Computed values

- LiCdO2 (lithium cadmium oxide) (R-3m), (11-20) face, 6.4 Å film: PBEsol average DOS within approximately ±0.2 eV of the Fermi level 0.795 states/eV per atom
- WTiMoS6 (P3m1): r2SCAN+D3(BJ) average DOS within approximately ±0.4 eV of the Fermi level 0.184 states/eV per atom
- ZnTiMoO6 (zinc titanium molybdenum oxide) (Cm), (010) face, 7.3 Å film: PBE ionization potential 6.9 eV
- Sn2PtS3Se3 (Cm), 2D slab, 1 layer: HSEsol (remark: doubtful) E_vac − E_CBM 4.7 eV
- AgAl3 intermetallic (P2/c), (001) face, 12.1 Å film: PBE (remark: doubtful) average DOS within approximately ±0.2 eV of the Fermi level 0.436 states/eV per atom
- WMoS2Te2 (P3m1), As_{Te} (site 1 of 4), 1 in 12: PBE+D3(BJ) calculated E_gap (HOMO-LUMO) 0.000 eV
- TiNiSi2 (Pmm2), Zn substituting for Si (site 1 of 2), 1 in 16: PBE ΔE_sub 0.0 eV
- InSe (indium selenide) (R3m), 2D slab, 1 layer: PBE+D3(BJ) energy of cleavage 0.3 J/m^2